Calculations on B at the coincidence interface of Ru(0001) with N-terminated TiN(111) (one solute atom per 1.01 nm², matched at 16:13 surface cells, rotated by 13.9°, TiN strained by 0.3% and 0.3%) with DFT-PBEsol (remark: the same calculation in r2SCAN missed its lab check; an idealized interface, with no sites tried inside the TiN) yield a Rice-Wang change in the work of separation per solute atom (negative if embrittling) (solute on the TiN fracture surface) of -2.24 eV.
Calculations on the reaction OH* + EtSH → SEt* + H2O (EtSH = ethanethiol) on a-HfO2 (6.7 OH/nm²) (cell footprint 1.19 nm², gas pressure set to 10 Pa) with transition-state theory on r2SCAN+rVV10 (remark: not checked against measurements; one patch of a glass that a learned potential made) yield a Arrhenius activation energy of desorption of the gaseous product (250 °C) of 0.87 eV, a log10 of the prefactor of desorption of the gaseous product in s⁻¹ (250 °C) of 16.3 and a log10 of the rate constant of desorption of the gaseous product in s⁻¹ (250 °C) of 8.0.
Calculations on isolated Zr atom on suspended pristine bilayer SiO2 (hexagonal) (adsorption configuration, supercell of 84 atoms excluding the adatom) with HSE06+rVV10 on r2SCAN+rVV10 geometries yield a highest filled level relative to the vacuum (on the atom's side) of -2.70 eV and a lowest empty level relative to the vacuum (on the atom's side) of -2.31 eV.
With DFT (LDA), we obtain for polar orthorhombic (Pca21) Hf0.5Zr0.5O2 with Ca on 3.12% of the cation sites and compensating vacancies on 1.56% of the O sites ((001) film, εxx = εyy = -1%, single SQS cell (Zr16Hf15CaO63), lowest unconstrained switching pathway found, 32 f.u. switched) (remark: not checked against measurements) a switching barrier of 33.7 meV per formula unit.
With ωB97X-D3(BJ), we obtain for gaseous Mo(NtBu)2F2⁺ (doublet, cation of: bis(tert-butylimido)difluoromolybdenum) a zero-point energy of 7.022 eV.
Calculations on Li_Si in zinc-blende Ge0.5Si0.5 with hybrid DFT (HSE06) (remark: may be too deep; a charge may not be stable) yield a transition level above valence band (-2/-3) of 1.02 eV and a transition level below conduction band (-2/-3) of 0.08 eV.
With DFT (r2SCAN), we obtain for monolayer NbOI2 in the NbOI2-type structure (in a form with the cell's two metals shifted opposite ways, on the polar form's lattice) (remark: not checked against measurements) an energy relative to the polar form of 5.20 meV per 8-atom cell.
Calculations on single Sb atom on unsupported 1H-phase WS2 monolayer with one W atom removed (most stable binding configuration) with r2SCAN+rVV10 yield a distance from the sheet's mid-plane of 0.00 Å, a Bader charge of Sb of 1.44 e, a Hirshfeld moment of Sb of 0.01 μB, a net spin moment of 1 μB, a shortest Sb-S distance of 2.51 Å and a shortest Sb-W distance of 3.12 Å.
With optB88-vdW//rev-vdW-DF2, we obtain for cyclo[C(CH3)(SiCl3)CHCHCHCH]* on Si-terminated PtSi(011) (lattice axes b < a < c) (remark: the same calculation in rev-vdW-DF2 missed its lab check) an adsorption energy (negative if bound) of -1.82 eV and a formation energy (against CH4(g), SiH4(g), HCl(g) and H2(g)) of 2.08 eV.
Calculations on the reaction Ga(CH3CN)2* + 3 F* → Ga vacancy + GaF3(CH3CN)2(g) at a top Ga atom (originally bonded to 3 F and 2 O) on fluorinated β-Ga2O3(010), with 11.6 F per nm² (1.37 nm² cell) with ωB97M-V//r2SCAN+rVV10 (remark: not checked against measurements; a state may be metastable; the surface is metastable, as it has a lower form) yield a desorption energy of the etch product of 5.07 eV.
Calculations on the ligand transfer F* + Hacac → acac* + HF, which hands acac to a top Al atom (originally bonded to 2 O and 2 F) on fluorinated α-Al2O3 (0001) surface with an F coverage of 10.2 nm⁻² (lateral cell area of 1.37 nm²) with HSE06-D3(BJ)//r2SCAN+rVV10 (remark: not checked against measurements; the starting site has a lower form) yield an adsorption energy before reaction (negative if bound) of -1.80 eV, a reaction energy (from the separated reactants to the separated products) of -1.29 eV, a reaction energy (from the separated reactants to the adsorbed products, before desorption) of -1.70 eV and a desorption energy of the gaseous product of 0.41 eV.
With HSE06 on r2SCAN geometries, we obtain for an In atom (bonded to 5 O at 2.04 to 2.22 Å) in amorphous 1:4:1 indium-gallium-zinc oxide (no defects, quench #2) (remark: such values missed their lab check, which had only other elements; a learned potential made the glass) a quadrupole coupling C_Q of ¹¹⁵In of -272 MHz.
Calculations on Hf2S (P6_3/mmc, No. 194) (r2SCAN-optimized geometry) with LAK yield a mean Fermi velocity of 4.57 ×10⁵ m/s.
With rev-vdW-DF2//r2SCAN+rVV10, we obtain for the reaction Al* + 3 F* + 3 HNMe2(g) → Al vacancy + Al(NMe2)3(g) + 3 HF(g) at a top Al atom (originally bonded to 5 F) on alpha-AlF3 (01-12), 5-fold coordinated site (lateral cell area of 1.92 nm²) (remark: r2SCAN+rVV10 missed its lab check on which materials etch) an overall reaction energy per atom removed of 7.78 eV.
Calculations on V_O–H complex with a single H in a-InGaZnO4 (quenched at 270 K/ps) (one H–Ga bond (1.68 Å) and one H–Zn bond (1.79 Å), first O neighbour of H at 2.38 Å, defect in the -1 charge state) with DFT (r2SCAN) (remark: a learned potential made the glass; this method's wavenumbers just missed their lab check) yield a highest harmonic wavenumber of H of 1544 cm-1 and a Bader charge of H of -0.47 e.
Calculations on gaseous Ge(vinyl)3 (name: trivinylgermanium) with B2GP-PLYP-D3(BJ)//ωB97X-D3(BJ) (remark: not checked against measurements) yield a vertical ionization energy of 6.77 eV, an adiabatic ionization energy of 6.02 eV, a vertical electron affinity of 0.97 eV, an adiabatic electron affinity of 1.62 eV and an anion vertical detachment energy of 2.18 eV.